{"formula": "asymmetric 54.0° grain boundary (-2 -11 8)/(-4 -1 2) (Σ63) in bcc Mo", "xc": "DFT-PBEsol", "remark": "not checked against measurements", "GB energy [J/m²]": 1.95}
{"formula": "amorphous In-Ga-Zn oxide (In:Ga:Zn = 1:4:1)", "case": "In atom (bonded to 5 O; 3.42 Å from the defect) at an O vacancy holding one H (charge +1; as H on metal; the missing O was bonded to 1 In and 2 Ga; nearest metals Ga at 1.7 Å, Ga at 1.9 Å, In at 2.2 Å, Ga at 3.4 Å and In at 3.4 Å)", "xc": "LAK on r2SCAN geometries", "remark": "such values missed their lab check, which had only other elements; a learned potential made the glass", "QCC C_Q for In-115 [MHz]": 251}
{"formula": "oxidative addition reaction RhCl(CO)2 + SiH4 → RhH(SiH3)Cl(CO)2 in the gas phase", "xc": "CCSD(T)//ωB97X-D3(BJ)", "remark": "the same calculation in ωB97M-V missed its lab check on activation energies; a lower saddle may exist; its basis overbinds saddles with such heavy atoms, so the barrier is probably too low", "TS enthalpy at 298 K relative to separated reactants (singlet pathway, step 2 of 2) [kJ/mol]": -69.8}
{"formula": "monoclinic HfO2", "sg": "P2_1/c", "case": "nitrogen-for-oxygen substitution, on the O site with 3 Hf neighbours at a mean 2.08 Å, net spin 1 μB at charge +2 and 0 μB at charge +1, in a metastable form at charge +2", "xc": "HISS", "remark": "one charge is never the lowest (negative U); such barriers missed their lab check, and real ones can be far lower", "classical electron capture barrier at charge +2 from the configuration coordinate diagram [eV]": 1.76, "ΔEb for e⁻ capture (Marcus), initial charge state +2 [eV]": 1.47}
{"formula": "zircon (ZrSiO4)", "case": "interstitial potassium atom", "xc": "DD-RSH-CAM", "remark": "a lower state may be missing; the carriers may be the host's own; this method missed its lab check on levels", "zero-phonon line energy E_ZPL for capture of a hole by the defect with charge 0 [eV]": 6.31, "lattice reorganization energy λ (h⁺ capture, initial q = 0) [eV]": 0.82, "mean phonon energy Eph for capture of a hole by the 0 charge state [meV]": 92, "lower-bound Huang-Rhys factor for capture of a hole by the defect with charge 0": 8.9, "ΔEb (classical, nonradiative hole capture, q = 0) [eV]": 9.24, "luminescence band maximum for radiative capture of a hole by the defect with charge 0 [eV]": 5.49}
{"formula": "isolated neutral N–Hf atom pair", "case": "lowest electronic state found, spin-unrestricted", "xc": "scalar-relativistic LDA", "remark": "unlike r2SCAN's", "net number of unpaired electrons at 0.45 Å": 1, "net number of unpaired electrons at 0.8 Å": 1}
{"formula": "an isolated pair of neutral He and Hg atoms", "case": "lowest electronic state found, relative to the separate atoms", "xc": "scalar-relativistic MP2", "remark": "not checked against measurements", "interaction energy at a separation of 1.4 Å [eV]": 5.943, "interaction energy at a separation of 1.5 Å [eV]": 4.309, "interaction energy at a separation of 1.6 Å [eV]": 3.157, "interaction energy at a separation of 1.8 Å [eV]": 1.722, "interaction energy at a separation of 2 Å [eV]": 0.942, "interaction energy at a separation of 2.2 Å [eV]": 0.508}
{"formula": "reaction of surface-bound SiH4 with one bromine adatom to yield SiH3 and HBr, both adsorbed, on the Si-terminated (210) face of TiSi (b axis shortest, a axis longest)", "xc": "optB88-vdW//rev-vdW-DF2", "remark": "the same calculation in rev-vdW-DF2 missed its lab check; only an estimate, as no saddle converged", "E_act vs. separately adsorbed reactants [eV]": 1.51}
{"formula": "MeCHO adsorbed on bare θ-TaN(0001), ending in Ta", "case": "coverage 1.12 per nm², intact", "xc": "rev-vdW-DF2", "remark": "the surface is metastable, as it has a lower form", "shortest bond from adsorbate O to surface Ta [Å]": 2.12}
{"formula": "reaction between adsorbed RhCl3 and one hydrogen adatom giving surface-bound RhCl2 and HCl on the Si-terminated (011) face of MnP-structured RhSi (axes chosen so that b < a < c)", "xc": "harmonic transition-state theory on r2SCAN+rVV10//rev-vdW-DF2", "remark": "the same calculation in rev-vdW-DF2 missed its lab check on barriers; the saddle is only one stage's, and another may be higher; DFT didn't follow the whole path", "log10 of the forward rate constant in s⁻¹ at 200 °C, per site at unit coverages": 4.8, "log10 of the forward rate constant in s⁻¹ at 300 °C, per site at unit coverages": 6.4, "log10 of the forward rate constant in s⁻¹ at 400 °C, per site at unit coverages": 7.4, "log10 of the reverse rate constant in s⁻¹ at 300 °C, per site at unit coverages": 10.0}
{"formula": "clean silicon (100) surface with p(2×2) dimer buckling", "case": "band of the C-H stretch of CH2 bonded to C and N (the higher in wavenumber of 2 such; 2 modes per cell) at the reacting site after the step Hf(NEtMe)4 → Hf(NEtMe)3* + NEtMe*, 1.2 nm² cell", "xc": "rev-vdW-DF2", "remark": "not checked against measurements; the product may have lower forms", "infrared band strength per cell for out-of-plane polarisation [km/mol]": 2.3}
{"formula": "clean tungsten (110) surface", "case": "reaction MoO2Cl2 → MoO2Cl2* (between the inhibitors) at a full inhibitor layer of pyridine (bound by pyridine → C5H4N* + ½ H2; 4.7 per nm²), less one molecule per cell,, 1.48 nm² cell, gas at 10 Pa", "xc": "transition-state theory on optB88-vdW//r2SCAN+rVV10", "remark": "not checked against measurements; from a constrained structure, not a true saddle; the inhibitors move aside, over an unknown barrier; the top may be a constrained point on the way into the layer; with estimated vibrations", "log10 of the net turnover frequency in s⁻¹ at 250 °C, neglecting competing reactions": 4.2, "log10 of the net turnover frequency in s⁻¹ at 400 °C, neglecting competing reactions": 4.2, "log10 of the net turnover frequency in s⁻¹ at 550 °C, neglecting competing reactions": 4.1}
{"formula": "Al at the symmetric tilt GB in hcp Ru with boundary plane (11-24) and tilt axis [1-100]", "case": "substituting for Ru, 1.55 solute atoms per nm²", "xc": "PBEsol + Landauer transport", "remark": "the same calculation in r2SCAN missed its lab check on pure metals' clean boundaries; may not be converged", "impurity-induced excess boundary resistance (resistance × area) [fΩ m²]": 0.063, "specific resistance [fΩ m²]": 0.804, "electron reflection coefficient R (mean) [%]": 58.5, "Landauer G/A [×10¹⁵ S/m²]": 0.7278}
{"formula": "C", "sg": "Fd-3m", "case": "interstitial chromium atom", "xc": "G0W0 from r2SCAN + r2SCAN relaxation energies", "remark": "a lower state may be missing; less sure for a partly filled d or f shell; a charge may not be stable; the host's gap may be too narrow; a doubtful quasiparticle; not converged with the cell's size; not checked against measurements", "trap level Et − Ev (−1/−2) [eV]": 5.66}
{"formula": "α-quartz SiO2(0001) with 9.7 OH per nm², all in geminal Si(OH)2 pairs", "case": "etch step (*O)2Si(OH)2 + COF2(g) → (*O)2SiF(OH) + COF(OH)(g) (COF2 replacing OH), 1.44 nm² cell", "xc": "rev-vdW-DF2//r2SCAN+rVV10", "remark": "r2SCAN+rVV10 missed its lab check on barriers", "ΔE‡ relative to the adsorbed state [eV]": 1.00, "saddle-point energy relative to the separated reactants [eV]": 0.76, "energy barrier of the back reaction from the adsorbed products [eV]": 1.94, "overall energy barrier, desorption included (largest energy rise from any state to any later state) [eV]": 1.00}
{"formula": "cubic In2O3", "case": "copper-for-indium substitution, charge +1, spin 3/2, on the In site with 6 O at a mean 2.18 Å, about C1 symmetry, nucleus: In with 5 O at 2.09 to 2.18 Å, 3.49 Å from the atom with the most spin", "xc": "PBEsol on HSE06 geometries", "remark": "the ground state is unsure; not a gapped ground state in this method", "¹¹⁵In nuclear quadrupole coupling constant [MHz]": -134, "integrated spin magnetization in the atom's Voronoi volume [electrons]": 0.000}
{"formula": "single N-for-O substitution in an amorphous oxide with cation composition In:Ga:Zn = 2:1:2", "case": "at an O site originally bonded to Ga at 1.80 Å, Zn at 1.96 Å, In at 2.10 Å, Fermi level at the conduction band minimum, against ½N2 and ½O2", "xc": "HSE06 (relaxed in HSE06)", "remark": "a learned potential made the glass; not checked against measurements, and a related check on crystals missed; one site in one model", "E_f (q = +1) [eV]": 5.92, "E_f (q = 0) [eV]": 4.71, "E_f (q = -1) [eV]": 4.17}
{"formula": "antipolar Pbca ZrO2 co-doped with 6.25% La and 3.12% Ce on the cation sublattice and charge-compensated by 1.56% vacancies on the O sublattice", "case": "stress-free, one quasi-random Zr29La2CeO63 cell", "xc": "DFT (r2SCAN)", "remark": "not checked against measurements", "shortest pseudocubic lattice parameter [Å]": 5.090, "bpc (apc ≤ bpc ≤ cpc) [Å]": 5.165, "largest of the three pseudocubic cell lengths [Å]": 5.303}
{"formula": "Y atom adsorbed on free-standing graphene containing a divacancy with 4 N-for-C substitutions around its edge", "xc": "HSE06+rVV10 on r2SCAN+rVV10 geometries", "remark": "not checked against measurements; leaving the opening costs more", "energy barrier for passing through the monolayer from the landing site [eV]": 2.41}
{"formula": "dissociative electron ionisation of isolated As(CF3)2 (products: As(CF3), CF3⁺, 2 e⁻)", "xc": "ωB97M-V//ωB97X-D3(BJ)", "remark": "not checked against measurements", "thermodynamic threshold (T = 0 K) [eV]": 11.45}
{"formula": "Si-H/NH-terminated β-Si3N4(0001) (6.0 and 6.0 nm⁻², respectively)", "case": "reaction N-H* + SiMe3(NMe2) → N-SiMe3* + HNMe2 (SiMe3(NMe2) = (dimethylamino)trimethylsilane), 1.50 nm² cell, gas at 10 Pa", "xc": "transition-state theory on rev-vdW-DF2//r2SCAN+rVV10", "remark": "this method missed its lab check on sticking probabilities", "log10 of the net turnover frequency in s⁻¹ at 150 °C, neglecting competing reactions": -25.2, "log10 of the net turnover frequency in s⁻¹ at 250 °C, neglecting competing reactions": -21.3, "log10 of the net turnover frequency in s⁻¹ at 350 °C, neglecting competing reactions": -18.7, "log10 of the net turnover frequency in s⁻¹ at 450 °C, neglecting competing reactions": -16.7}
{"formula": "CH2CH/NiAl(110) with mixed Al/Ni termination", "xc": "optB88-vdW//rev-vdW-DF2", "remark": "the same calculation in rev-vdW-DF2 missed its lab check", "reaction energy of formation from gaseous CH4 and gaseous H2 [eV]": 2.39}
{"formula": "WSi2", "sg": "I4/mmm", "case": "Si on W's site", "xc": "RPBE + defect scattering theory", "remark": "not checked against measurements; only the initial slope, as a whole at.% may add far less", "Δρ0,avg/c in the dilute limit [μΩ cm per at.%]": 178}
{"formula": "ZnO", "case": "zinc–oxygen divacancy, in its lowest form at each charge", "xc": "DFT (r2SCAN)", "remark": "not checked against measurements", "P_min (q = 0), lowest principal value of the elastic dipole tensor Pij (P > 0 for expansion) [eV]": 6.0, "middle principal value of the elastic dipole tensor Pij at q = 0 (positive = expands the crystal) [eV]": 7.0, "largest eigenvalue of the defect force-dipole tensor at charge 0 (positive when the defect expands the lattice) [eV]": 7.3}